DFT results

DFT-PBEsol gives Ag3Au2Mg4 [P-3m1] a N(E) within ~0.4 eV of EF of 0.269 states/eV per atom.
HSEsol predicts that yttrium on the niobium site in A15 Nb3Pt (1 of 24 replaced) has a N(E) within ~0.4 eV of EF of 0.729 states/eV per atom.
DFT (r2SCAN) gives Sn substituting for Ti (next to 3 C) in Ti5Al2C2N [R-3m] (1 in 20) a N(E) within ~0.4 eV of EF of 0.385 states/eV per atom.
DFT (r2SCAN) predicts that a neutral hydrogen interstitial in HfPdSn [P63mc] (36 atoms/cell) has a N(E) within ~0.4 eV of EF of 0.224 states/eV per atom.
SCAN gives O substituting for C in Hf2Ti2CN3 [P4/mmm] (1 in 4) a N(E) within ~0.4 eV of EF of 0.363 states/eV per atom.
vdW-DF2 predicts that Ba2CuO4Zn [P4/mmm] has a N(E) within ~0.4 eV of EF of 0.114 states/eV per atom.
hybrid DFT (HSE06) gives Ir16O31Si [R3] a N(E) within ~0.4 eV of EF of 0.472 states/eV per atom.
DFT-PBEsol predicts that iron on the zirconium site in rock salt zirconium nitride [Fm-3m] (1 of 16 replaced) has a N(E) within ~0.4 eV of EF of 0.340 states/eV per atom, a degree of spin polarisation around EF of -3.73 %, a cell spin magnetic moment of 3.536 Bohr magnetons and a largest local magnetic moment (spin contribution) of 3.133 Bohr magnetons.
DFT-PBEsol gives AlC2GeMo4 [Amm2] a N(E) within ~0.4 eV of EF of 0.589 states/eV per atom.
DFT (r2SCAN) predicts that zirconium on the hafnium site (site 4 of 4) in C3Hf7 [R-3m] (1 of 28 replaced) has a N(E) within ~0.4 eV of EF of 0.537 states/eV per atom.
hybrid DFT (HSE06) gives AuCuSn2 [P3m1] a N(E) within ~0.4 eV of EF of 0.294 states/eV per atom.
hybrid DFT (HSE06) gives a neutral N interstitial in Mg2MnAu9 [P4/mmm] (24-atom cell) a N(E) within ~0.4 eV of EF of 0.247 states/eV per atom, a degree of spin polarisation around EF of -6.41 %, a cell spin magnetic moment of 9.486 Bohr magnetons and a largest local magnetic moment (spin contribution) of 4.575 Bohr magnetons.